Computed values

- orthorhombic Ga$_{3}$PNSb (Imm2): PBE formation energy per atom 0.0 eV/atom